First-principles data

a-InGaZnO4 model prepared by cooling at 270 K/ps, Zn atom (bonded to 5 O; 2.87 Å from the defect) at an O vacancy holding two H (charge 0; as two H on metals; the missing O was bonded to 2 Ga and 1 Zn; nearest metals Zn at 1.8 Å, Ga at 2.0 Å, Ga at 2.2 Å, In at 3.6 Å and Zn at 3.7 Å)
functional: r²SCAN
remark: such values missed their lab check; a learned potential made the glass; includes a lasting rearrangement of the glass
quadrupole coupling C_Q of ⁶⁷Zn: 15.5 MHz
field-gradient asymmetry η: 0.52

the reaction CH2NH2* → CH2* + NH2* on Si-terminated hexagonal MoSi2(10-11)
functional: harmonic transition-state theory on RPBE//rev-vdW-DF2
remark: the surface itself rearranges
log10 of the forward rate constant in s⁻¹ (200 °C): 3.2
log10 of the forward rate constant in s⁻¹ (300 °C): 5.1
log10 of the forward rate constant in s⁻¹ (400 °C): 6.4

non-crystalline SiO2 with 4.1 surface OH groups per square nanometer, reaction O-[C3H9Si]* + Ru(EtCp)2 → O-Ru(EtCp)* + [C3H9Si]EtCp (Ru(EtCp)2 = bis(ethylcyclopentadienyl)ruthenium) at a full inhibitor layer of (diethylamino)trimethylsilane (bound by SiMe3(NEt2) + H* → SiC3H9* + C4H11N; 2.8 per nm²), at a gas pressure of 10 Pa, in a 1.45 nm² simulation cell
functional: transition-state theory on r2SCAN+rVV10
remark: not checked against measurements; a structure isn't fully relaxed; from a constrained structure, not a true saddle; one patch of a glass that a learned potential made; the slab has a lower form; with estimated vibrations
Arrhenius activation energy of the reaction from the adsorbed state (250 °C): 2.87 eV
log10 of the prefactor of the reaction from the adsorbed state in s⁻¹ (250 °C): 11.1
log10 of the rate constant of the reaction from the adsorbed state in s⁻¹ (250 °C): -16.6
log10 of the reaction probability per collision (250 °C): -30.0

LuRuGe (space group Pnma), r2SCAN structure, axes b < a < c
functional: r²SCAN
product ρλ of resistivity and mean free path (constant mean free path, along a): 27.8 ×10⁻¹⁶ Ω m²
product ρλ of resistivity and mean free path (constant mean free path, along b): 10.1 ×10⁻¹⁶ Ω m²
product ρλ of resistivity and mean free path (constant mean free path, along c): 14.4 ×10⁻¹⁶ Ω m²
product ρλ of resistivity and mean free path (constant mean free path, from the conductivity's mean over directions): 14.7 ×10⁻¹⁶ Ω m²

the gas-phase protolysis NbBr5 + HCOOH → Nb(HCOO)Br4 + HBr
functional: PW6B95-D3(BJ)//ωB97X-D3(BJ)
remark: the same calculation in ωB97M-V missed its lab check on transition metals' reaction enthalpies
reaction enthalpy at 298 K: -5.0 kJ/mol

Si–O bond cleavage by H2O in the PSG cluster model Si(OH)3-OPO(OH)2 in aqueous solution, extra explicit H2O: 3, medium: pure water, mechanism: associative
functional: PBE0-D3(BJ)/SMD//B3LYP-D4
remark: this method missed its lab check; the change with temperature is unreliable
log10 of the Eyring rate per bond in s⁻¹ (80 °C, in pure water): 5.4
log10 of the Eyring rate per bond in s⁻¹ (160 °C, in pure water): 6.7

ZrSi2 (zirconium disilicide) (space group Cmcm, orthorhombic), ideal stoichiometry
functional: RPBE + transition-state theory with r2SCAN vibrations
remark: the same calculation in r2SCAN missed its lab check on diffusion in compounds; a lower path may exist
Arrhenius activation energy at 300 °C of the net-transport (not tracer) diffusivity of whole formula units (along b): 6.28 eV
log10 of the net-transport (not tracer) diffusivity of whole formula units in cm²/s at 100 °C (along b): -82.9
log10 of the net-transport (not tracer) diffusivity of whole formula units in cm²/s at 300 °C (along b): -53.3
log10 of the net-transport (not tracer) diffusivity of whole formula units in cm²/s at 400 °C (along b): -45.1

the gas-phase oxidative addition Ni(PF3)3 + H2O → NiH(OH)(PF3)3
functional: PBE0-D3(BJ)//ωB97X-D3(BJ)
remark: the same calculation in ωB97M-V missed its lab check on transition metals' reaction enthalpies; a species has a lower, rearranged form
reaction enthalpy at 298 K: 76.6 kJ/mol

2H-moly disulfide (space group P6_3/mmc, hexagonal), As replacing S
functional: r2SCAN+rVV10 with HSE06 band edges
remark: this method missed its lab check
highest stable charge: 0.00 e
lowest stable charge: -1 e

W(110) surface alloy with 25 at.% Si in the outermost layer
functional: r2SCAN+rVV10
remark: the added element's arrangement is assumed
d-band centre of top-layer W relative to the Fermi level: -0.06 eV

gaseous ZnEt(OH), name: ethyl(hydroxo)zinc
functional: binary-encounter-Bethe (BEB) theory on Hartree-Fock orbitals with an ωB97M-V threshold
remark: not checked against measurements
peak total electron-impact ionization cross section: 9.95 Å²
electron energy at the peak of the ionization cross section: 84 eV

cubic aluminum monophosphide, Ta interstitial defect, using elemental reference phases for the atomic chemical potentials
functional: rev-vdW-DF2 with HSE06 band edges
remark: a lower state may be missing; not checked against measurements
formation energy with Fermi level in mid gap: 3.53 eV
most stable charge with Fermi level in mid gap: 2 e

VN (space group P-6m2), dissolved Ru, rich limits set by the pure elements or spontaneous vacancies, ignoring other compounds
functional: PBEsol on r2SCAN geometries
remark: not checked against measurements; this route is in doubt
equilibrium activation energy of diffusion as an interstitial, from its most stable site (V-rich): 9.91 eV
equilibrium activation energy of diffusion as an interstitial, from its most stable site (N-rich): 12.67 eV

CH3C surface species on a CoSi2(111) slab with silicon termination
functional: RPBE//rev-vdW-DF2
remark: the same calculation in rev-vdW-DF2 missed its lab check
formation energy (against CH4(g) and H2(g)): 2.95 eV

gas-phase dissociative electron attachment e⁻ + EtCOMe → CH3CHC(O)CH3 + H⁻, parent molecule: 2-butanone
functional: PBE0-D3(BJ)//ωB97X-D3(BJ)
remark: not checked against measurements
thermochemical threshold energy at 0 K: 3.07 eV

Rh (elemental rhodium) (space group Fm-3m, cubic), unsupported 1.76-nm-thick nanosheet with (111) faces, made, 8 ML thick
functional: r²SCAN
remark: not checked against measurements; the relaxation wasn't fully converged; magnetic here, unlike the bulk, perhaps spuriously
excess energy over the bulk crystal (0 K): 0.218 eV/atom
excess energy per nominal surface area (0 K): 2.23 J/m²